Task: estimate the DFT-LDA result for Li5Si (P-62m, hexagonal).
Answer: density of states within about 0.2 eV of the Fermi level 0.316 states/eV per atom

Q: What does SOGGA give for BiTl2FeO6 (P1, triclinic) (up-up-down magnetic order)?
A: The largest spin moment on one atom is 3.856 μB and the energy relative to the parallel start is -54.53 meV per Fe atom.

Q: What does DFT (PBEsol) give for Ni (R-3m)?
A: The magnetic moment is 0.64 μB per atom.
In experiments on Ni (Fm-3m), the saturation moment per atom is 0.6 μB (bulk value).

Q: What does r²SCAN+D3(BJ) give for PdO2F2 (P-1, triclinic)?
A: The calculated band gap is 1.15 eV.

Task: estimate the TPSS result for Co2NiCu3 (P3m1).
Answer: density of states within about 0.2 eV of the Fermi level 0.801 states/eV per atom, spin polarisation near the Fermi level -59.39 % and largest spin moment on one atom 1.787 μB

Task: estimate the DFT (PBEsol) result for Mn3FePt4 (P4/mmm, tetragonal) (remark: not the ground state).
Answer: density of states within about 0.2 eV of the Fermi level 0.757 states/eV per atom, spin polarisation near the Fermi level -7.61 %, largest spin moment on one atom 3.653 μB, magnetocrystalline anisotropy (positive for an easy axis) 1.981 meV/atom, magnetocrystalline anisotropy per volume (positive for an easy axis) 22.51 MJ/m³ and orbital moment of the most magnetic element 0.036 μB

Task: estimate the r²SCAN+D3(BJ) result for Mg2SOCl2 (C2).
Answer: volume 18.4 Å³ per atom

Task: estimate the r2SCAN meta-GGA result for Pd5SnPb (P4/mmm, tetragonal) (under uniaxial strain of +0.5% in the [001] direction).
Answer: density of states within about 0.2 eV of the Fermi level 0.251 states/eV per atom, energy relative to the unstrained cell 0.112 meV/atom and uniaxial stress, positive in tension 0.420 GPa

Task: estimate the DFT (PBEsol) result for Sr3Bi2 (R-3, rhombohedral).
Answer: formation energy -0.94 eV per atom

Task: estimate the HSE12s result for Ge2SnS3Se3 (P3m1, trigonal).
Answer: calculated smallest direct gap 1.057 eV

Q: What does r2SCAN meta-GGA give for GaN (R3m, rhombohedral) (lattice fixed to that of AlN)?
A: The mean distance to the nearest neighbour is 1.890 Å and the mean distance from the Ga site to its 4 nearest neighbours is 1.891 Å.

Task: estimate the DFT-LDA result for In2GaPSb2 (I-4m2, tetragonal) (remark: without LO-TO splitting).
Answer: highest zone-center phonon 295 cm⁻¹